DFT results

compound, symmetry, functional, result
Te3O8, C2, r²SCAN, electronic permittivity 4.32
Ca3In2N4, Pnnm, r²SCAN, "electronic permittivity 6.67; lowest optical vibration at Γ 53 cm⁻¹; highest vibration at Γ, with the longitudinal shift 584 cm⁻¹; mean frequency of the polar vibrations 72 cm⁻¹"
orthorhombic Sn3SeS2, Pnma, r²SCAN, "electronic permittivity 11.85; lowest optical vibration at Γ 35 cm⁻¹; highest vibration at Γ, with the longitudinal shift 279 cm⁻¹"
NbO(AsO4), P4/n, r²SCAN, "electronic permittivity 4.07; lowest optical vibration at Γ 96 cm⁻¹; highest vibration at Γ, with the longitudinal shift 1018 cm⁻¹; mean frequency of the polar vibrations 281 cm⁻¹"
monoclinic Li4SrGe2O7, Cc, r²SCAN, "electronic permittivity 2.94; lowest optical vibration at Γ 73 cm⁻¹; highest vibration at Γ, with the longitudinal shift 834 cm⁻¹; mean frequency of the polar vibrations 151 cm⁻¹"
tetragonal Li4BN2Cl, P4/mmm, r²SCAN, "electronic permittivity 2.84; lowest optical vibration 122 cm⁻¹; highest vibration at Γ, with the longitudinal shift 1810 cm⁻¹; polar coupling factor 1/ε∞ − 1/ε0 0.188"
orthorhombic BaAu2O4, Cmmm, r²SCAN, "electronic permittivity 4.41; lowest optical vibration at Γ 69 cm⁻¹; highest vibration at Γ, with the longitudinal shift 685 cm⁻¹"
TlCuThTe3, Cmcm, PBEsol, "electronic permittivity 11.59; lowest optical vibration at Γ 16 cm⁻¹; highest vibration at Γ, with the longitudinal shift 175 cm⁻¹"
monoclinic NaBeSnF7, P2_1/c, r²SCAN, electronic permittivity 1.73
tetragonal Li2CaSnS4, I-42m, r²SCAN, "electronic permittivity 4.82; lowest optical vibration at Γ 97 cm⁻¹; highest vibration at Γ, with the longitudinal shift 453 cm⁻¹; mean frequency of the polar vibrations 141 cm⁻¹"
Ra3Al2N4, Pnna, PBEsol, "electronic permittivity 7.05; lowest optical vibration at Γ 22 cm⁻¹; highest vibration at Γ, with the longitudinal shift 680 cm⁻¹; mean frequency of the polar vibrations 48 cm⁻¹"
monoclinic ZrSn2S6, C2/m, r²SCAN, electronic permittivity 7.36
rhombohedral YGaS2, R-3m, r²SCAN, electronic permittivity 7.54
rhombohedral Pb3TiO6, R3, r²SCAN, "electronic permittivity 5.39; lowest optical vibration at Γ 76 cm⁻¹; highest vibration at Γ, with the longitudinal shift 642 cm⁻¹; mean frequency of the polar vibrations 181 cm⁻¹"
monoclinic CaBO2(OH), P2_1, r²SCAN, "electronic permittivity 2.65; lowest optical vibration at Γ 101 cm⁻¹; highest vibration at Γ, with the longitudinal shift 3590 cm⁻¹; mean frequency of the polar vibrations 227 cm⁻¹"
tetragonal BaZnPF, P4/nmm, r²SCAN, "electronic permittivity 6.39; lowest optical vibration at Γ 72 cm⁻¹; highest vibration at Γ, with the longitudinal shift 366 cm⁻¹; lowest polar vibration 100 cm⁻¹; static birefringence 0.59"